| Formula | Space group | System | Method | Remark | Result |
|---|---|---|---|---|---|
| gas-phase reaction TiCp(NMe2)3 + H2O → Ti(NMe2)3(OH) + CpH | - | - | PBE0-D3(BJ) | not checked against measurements; the barrier from the reactants' complex may be much higher | single-step enthalpy barrier at 298 K from separated reactants 78.3 kJ/mol; entropy of activation at 298 K and 1 bar (elementary step, from separated reactants) -151 J/(mol K) |
| In4PbBi3 | I4/mcm, no. 140 | r2SCAN structure | r²SCAN + Boltzmann transport with a constant relaxation time | this method missed its lab check on Hall coefficients for a constant mean free path; without dispersion, so weakly bound layers or chains may lie too far apart; so anisotropic that a polycrystal's value can lie far from the mean | 295 K ordinary Hall coeff. (low field, B along a, − for electrons, + for holes) 12.1 ×10⁻¹⁰ m³/C; normal Hall coefficient at 295 K in a weak magnetic field parallel to c (negative for n-type conduction) 6.02 ×10⁻¹⁰ m³/C; orientationally averaged weak-field ordinary Hall coefficient at 295 K 10.1 ×10⁻¹⁰ m³/C |
| a-SiO2 (4.1 OH/nm²) | - | band of the symmetric Si-Cl stretch of Cl bonded to Si (mixed with the motion of the slab's own bonds; skeletal bend at Si bonded to three Cl and O; one mode per cell) at the reacting site before the step O-H* + O-SiCl3* → (O)2SiCl2* + HCl (earlier: SiCl4 binds at O-H and loses Cl as HCl), 1.5 nm² cell | rev-vdW-DF2 | not checked against measurements; one small patch, and a learned potential made the glass; less sure, as it couples to atoms that were held | IR intensity per cell with the field normal to the surface 14 km/mol |
| (Be, O)-codoped zb-AlN (Be on 8.33% of cation sites, O on 8.33% of anion sites) | - | stress-free, one quasi-random Al44Be4N44O4 cell | HSE06 on r²SCAN+rVV10 geometries | not checked against measurements | E_VBM − E_VBM(wurtzite), aligned at the anions -0.16 eV; ΔE_c relative to wurtzite (anion-aligned) -1.31 eV |
| Si dangling bond (backed by two Si and one Ge) with added F near the interface of HfO2/SiO2 on Si0.75Ge0.25(001) strained to Si | - | 0.5 Å into the Si0.75Ge0.25 from interface 1, the upper (001) face of Si0.75Ge0.25 against SiO2 | HISS | one site in one model; shallow levels aren't counted; a lower structure may be missing | thermodynamically stable charge state for all Fermi levels in the Si0.75Ge0.25 gap 0.00 e |
| MgO | Fm-3m | recoiling O atom, bonded to 6 Mg, 184-atom cell at 0 K, kicked along [-0.38 0.53 1], 33° from pointing at a bonded neighbour, on a line that passes 1.1 Å from the Mg atom 1.8 Å ahead, one trajectory after a recoil of 35.7 eV | r²SCAN molecular dynamics | - | ΔE_pot at 28.38 fs (relative to the pristine crystal) 21.76 eV; ΔE_pot at 42.57 fs (relative to the pristine crystal) 25.24 eV; ΔE_pot at 62.66 fs (relative to the pristine crystal) 27.39 eV; ΔE_pot at 93.98 fs (relative to the pristine crystal) 20.77 eV; ΔE_pot at 140.87 fs (relative to the pristine crystal) 20.14 eV; ΔE_pot at 209.51 fs (relative to the pristine crystal) 18.30 eV |
| the reaction C2H6* → 2 CH3* on Al/Ni-terminated NiAl(110) | - | - | harmonic transition-state theory on r²SCAN+rVV10//rev-vdW-DF2 | the same calculation in rev-vdW-DF2 missed its lab check on barriers; the surface itself rearranges | log10(k_1/s⁻¹), forward step, T = 200 °C -19.4; log10(k_1/s⁻¹), forward step, T = 300 °C -14.1; log10(k_1/s⁻¹), forward step, T = 400 °C -10.3; log10 of the reverse reaction rate per site in s⁻¹ at unit coverages and 300 °C -7.0; base-10 logarithm of the reactive sticking coefficient at 300 °C -26.3 |
| peroxide defect formed by hole self-trapping (charge state +2) in amorphous In-Ga-Zn-O (In:Ga:Zn = 2:1:3) | - | on atoms within a few Å of an O site at the top of the valence band, originally bonded to Ga at 1.98 Å, Zn at 2.02 Å, In at 2.22 Å, In at 2.30 Å, Fermi level at the conduction band minimum, against the perfect film | DD-PBE0 | a learned potential made the glass; not checked against measurements, and a related check on crystals missed; one site in one model | formation energy of the defect in the +2 charge state 4.17 eV |
| scandium trialuminide (Al3Sc) | Pm-3m, no. 221 | H bound to the Sc vacancy, H next to 4 Al and 1 Sc, including the vacancy's formation, H taken from H2 gas, removed Sc referred to the pure element | RPBE on rescaled r²SCAN geometries | not checked against measurements | E_sol (no ZPE) 2.84 eV; impurity solution energy after r2SCAN zero-point correction 2.84 eV |
| cobalt (Co) | P6_3/mmc, no. 194 | brittle cleavage along a (0001) sheet of Nb solutes occupying Co lattice sites, 4.78 Nb per nm² or 1 per 4 primitive cells of the plane, neutral cell, cut between atomic planes 1.98 Å apart | PBEsol | this method missed its lab check | change in relaxed work of separation per Nb atom (bulk-to-surface segregation energy, negative if embrittling) -0.20 eV; relative change in relaxed work of separation with respect to the pure crystal -3.0 % |
| interstitial H at the metastable form of the coincidence interface of Al3Sc(111) with N-terminated wurtzite AlN(000-1) | - | one solute atom per 1.16 nm², matched at 4:13 surface cells, rotated by 13.9°, AlN strained by 3.2% and 3.2% | RPBE | the same calculation in r2SCAN missed its lab check; an idealized interface, with no sites tried inside the AlN; the clean interface may be only metastable; the conductor would break within itself first; the fracture surfaces are metastable | free-surface minus interface segregation energy per solute atom (Rice-Wang, negative = embrittling), with the solute on the Al3Sc fracture surface -0.53 eV |
| TiN (100), bare | - | reaction [C6H4N3]* + Ru(EtCp)2 → EtCp* + [C6H4N3]Ru(EtCp)* (Ru(EtCp)2 = bis(ethylcyclopentadienyl)ruthenium) at a full inhibitor layer of benzotriazole (bound by benzotriazole → C6H4N3* + ½ H2; 5.0 per nm²), less one molecule per cell,, 1.78 nm² cell | r²SCAN+rVV10 | not checked against measurements; from a constrained structure, not a true saddle | energy of the transition state with respect to the separated reactants 8.70 eV; activation energy from the adsorbed state 9.38 eV |
| amorphous indium gallium oxide with an atomic In:Ga ratio of 3:1 | - | O atom (bonded to 2 In and 1 Ga at 1.85 to 2.21 Å), defect-free, quenched sample 4 | HSE06 on r²SCAN geometries | such values missed their lab check; a learned potential made the glass | oxygen-17 quadrupolar coupling C_Q 5.06 MHz |
| 4H-silicon carbide | - | N_C–V_Si complex, 4H polytype, charge 0, spin 3/2, on the hexagonal site of C and the quasi-cubic site of Si, about Cs symmetry, nucleus: Si with 4 C at 1.84 to 1.89 Å, 1.84 Å from the atom with the most spin, mean of 2 alike | r²SCAN on HSE06 geometries | a state with opposed spins is lower; not HSE06's ground state | atomic spin population (Voronoi partitioning) 0.005 electrons |
| parkerite-type Rh3Bi2S2 | - | r2SCAN structure, axes c < b < a | r²SCAN + spin-orbit coupling | - | resistivity times electron mean free path (same λ for all states, from the directional mean of the conductivity) 37.3 ×10⁻¹⁶ Ω m² |
| amorphous indium gallium oxide with an atomic In:Ga ratio of 2:1 | - | Ga atom (bonded to 4 O; 2.93 Å from the defect) at an O vacancy holding two H (charge +2; as one H on metal and a hydroxyl; the missing O was bonded to 3 In and 1 Ga; nearest metals In at 2.1 Å, Ga at 2.1 Å, In at 2.4 Å, In at 2.6 Å and In at 3.3 Å) | r2SCAN | such values missed their lab check; a learned potential made the glass | ⁷¹Ga quadrupole coupling constant (C_Q) 17.1 MHz; electric-field-gradient (EFG) asymmetry η 0.63 |
| amorphous InGaZnO_x (In/Ga/Zn molar ratio 5/1/6) | - | Zn atom (bonded to 4 O; 3.16 Å from the defect) at interstitial H (charge -1; as H on metal; nearest metals Zn at 1.7 Å, Zn at 1.8 Å, Zn at 2.7 Å, Zn at 3.1 Å and Zn at 3.2 Å) | HSE06 on r²SCAN geometries | such values missed their lab check; a learned potential made the glass; usually not the lowest form at this charge | QCC C_Q for Zn-67 24.3 MHz |
| PdPb2 | I4/mcm | r2SCAN structure | r2SCAN | - | mean Fermi velocity v_F 8.48 ×10⁵ m/s |
| FSG (SiOF) with 7 at.% F (modeled as Si36F8O68) | - | reaction Si-F + HCl → Si-Cl + HF of one molecule with one Si-F bond, mean over 3 typical bonds | PBE0-D3(BJ) on r²SCAN+rVV10 geometries | the same calculation in r2SCAN+rVV10 missed its lab check on reaction energies; the glass is a bond-switching model | ΔE_rxn (vs. free molecule + empty glass, by-product removed to the gas phase, negative = favourable) 0.52 eV |
| an isolated pair of neutral Ne and Si atoms | - | lowest electronic state found, relative to the separate atoms | scalar-relativistic MP2 | not checked against measurements | interatomic potential at 1.4 Å 5.225 eV; interatomic potential at 1.5 Å 3.625 eV; interatomic potential at 1.6 Å 2.570 eV; interatomic potential at 1.8 Å 1.339 eV; interatomic potential at 2 Å 0.701 eV; interatomic potential at 2.2 Å 0.354 eV |
| bare buckled-dimer Ge(100), p(2×2) cell, following HCl adsorption to 6.3 × 10¹⁴ molecules cm⁻² | - | reaction HCl(g) → HCl(surface, split or whole), 1.28 nm² cell | HSE06//r²SCAN+rVV10 | r2SCAN+rVV10 missed its lab check on metals; a rebuilt layer, which a real surface needn't reach | average ΔE of reaction over the coverage range from zero to the present coverage -0.95 eV; average reaction energy from 4.7 per nm² to this coverage -0.07 eV |
| gas-phase dissociation BMe2(OSiH3)⁺ → BMe2 + SiH3O⁺ (rearranged) | - | - | ωB97M-V//ωB97X-D3(BJ) | not checked against measurements | energy of dissociation at 0 K 3.13 eV |
| orthorhombic Hf0.5Zr0.5O2(100) on amorphous SiO2 | - | O atom (bonded to 2 Hf at 2.11 to 2.27 Å and 2 Zr at 2.15 to 2.22 Å; 2.5 Å from the defect's centre; 5.0 Å into the orthorhombic Hf0.5Zr0.5O2 from the interface) at an O vacancy (charge 0; 5.7 Å into the orthorhombic Hf0.5Zr0.5O2 from the interface) in a stack | HSE06 ΔSCF | atoms' shifts narrowly missed their lab check; one small model of the interface; the alloy is an ordered stand-in | O 1s binding energy shift with respect to the same atom without the defect 0.04 eV |
| L12 Pt3Sn | - | r2SCAN structure | r2SCAN | the lattice has imaginary phonons at 295 K in one or more functionals | specific Sharvin conductance, (001) plane 0.211 ×10¹⁵ S/m²; specific Sharvin conductance, (110) plane 0.239 ×10¹⁵ S/m²; specific Sharvin conductance, (111) plane 0.242 ×10¹⁵ S/m² |